Computed values

formula; space group; system; method; remark; formation enthalpy [eV]
Al6Ni3CoRu2; #156; neutral Co vacancy defect (VCo), pure-element reservoirs, 48-atom supercell; MACE-MPA-0 (machine-learned potential); -; 1.22
Zn2MgO3; #164; neutral O vacancy defect (VO) (next to 6 Zn), pure-element reservoirs, 24-atom supercell; MACE-MPA-0+D3(BJ) (machine-learned potential); -; 4.89
In2Al2AsSb3; Cm; neutral As-on-Al antisite (site 2 of 4), 48-atom cell, from the pure elements; r2SCAN; -; 1.71
InAl2N3; Cc; neutral N vacancy (site 1 of 3), 36-atom cell, from the pure elements; PBEsol; -; 3.33
Sc4As2SeS; #10; neutral N interstitial (N_i), pure-element reservoirs, 32-atom supercell; PBEsol; -; 0.69
RhV3Hf2; #166; neutral Rh-on-vanadium antisite (Rh_V), pure-element reservoirs, 24-atom supercell; r2SCAN-L; doubtful: it includes the strain energy of another functional's geometry; -0.95
Ti2Zn3Al3; Pmmm; neutral Zn vacancy (next to 6 Al, 4 Ti and 2 Zn), 32-atom cell, from the pure elements; OFR2; doubtful: it includes the strain energy of another functional's geometry; 1.84
Zn4AgPd5; #123; neutral Zn-on-Pd antisite (ZnPd) (13-fold site), pure-element reservoirs, 40-atom supercell; vdW-DF2; doubtful: it includes the strain energy of another functional's geometry; 0.52
SnGe; Cm; neutral Ge-on-Sn antisite (next to 3 Ge and 1 Sn), 36-atom cell, Ge-rich; PET-MAD-S 1.6 (machine-learned potential); -; 0.22
CaRb2Cl2I2; #139; neutral Rb self-interstitial (Rb_i), pure-element reservoirs, 35-atom supercell; LDA; doubtful: it includes the strain energy of another functional's geometry; 0.78
PtIr3; #123; neutral Pt vacancy defect (VPt), Ir-rich limit, 48-atom supercell; HSE06; doubtful: it includes the strain energy of another functional's geometry; 1.76
Pd3Sb2S2; I213; neutral B interstitial, 28-atom cell, from the pure elements; MS1; doubtful: it includes the strain energy of another functional's geometry; 1.95
InGa5P6; Pmm2; neutral P-on-Ga antisite (site 3 of 3), 24-atom cell, from the pure elements; PBEsol; -; 2.57
W3TaS2Se6; #187; neutral Se-on-S antisite (SeS), pure-element reservoirs, 48-atom supercell; rev-vdW-DF2; doubtful: it includes the strain energy of another functional's geometry; 0.63
Zn3HgMgTe5; #8; neutral Mg-on-Zn antisite (MgZn) (site 2 of 3), pure-element reservoirs, 30-atom supercell; vdW-DF-cx; doubtful: it includes the strain energy of another functional's geometry; -1.11
W2VSi6; #21; neutral vanadium vacancy defect (Va_V), pure-element reservoirs, 36-atom supercell; r2SCAN; -; 3.13
r-Al2Ti; -; neutral Al vacancy defect (VAl) (next to 8 Al and 4 Ti), Ti-rich limit, 24-atom supercell; r2SCAN; -; 1.39
KRbSe5; #8; neutral H interstitial (H_i), pure-element reservoirs, 28-atom supercell; LDA; doubtful: it includes the strain energy of another functional's geometry; 0.29
NbCoGe2; #129; neutral Ge self-interstitial (Ge_i), pure-element reservoirs, 32-atom supercell; optPBE-vdW; doubtful: it includes the strain energy of another functional's geometry; 5.34
Zn3PdRh2; #123; neutral H interstitial (H_i), pure-element reservoirs, 24-atom supercell; r2SCAN; -; 0.25
Pb6S3Se2Te; #164; neutral Se-on-S antisite (SeS) (site 2 of 2), pure-element reservoirs, 36-atom supercell; PET-OMat-S (machine-learned potential); -; -0.02
RuTa3; #223; neutral N interstitial (N_i), Ta-rich limit, 32-atom supercell; HSE06; doubtful: it includes the strain energy of another functional's geometry; 0.09
PtCu2Al; P4/mmm; neutral Cu vacancy, 32-atom cell, from the pure elements; r2SCAN; -; 0.97
Al5P2AsSb2; #8; neutral P vacancy defect (VP) (site 1 of 2), pure-element reservoirs, 30-atom supercell; r2SCAN; -; 4.15